Calculated properties

| compound | symmetry | case | theory | remark | result |
|---|---|---|---|---|---|
| copper | No. 225 | cleavage along a (100) plane doped with In at Cu sites, Γ_In = 3.92 nm⁻² (1 per 4 primitive 2D cells), cell charge q = 0, cleaved between atomic planes spaced by 1.79 Å | r²SCAN+rVV10 on r²SCAN geometries | not checked against measurements | ideal work of separation to form two relaxed surfaces 3.26 J/m² |
| aqueous-phase attack of the HF2⁻ ion that cleaves the Si–N bond of SiF3-NHSiH3 (a cluster representing silicon nitride) | - | extra explicit waters: 4, etchant: 1 M, mechanism: associative | PBE0-D3(BJ)/SMD//B3LYP-D4 | this method missed its lab check; the change with temperature is unreliable; ωB97M-V's Si-N barriers are far below those from measured etch rates | log₁₀(k_TST/s⁻¹) per bond (80 °C, [etchant] = 1 M) 7.3 |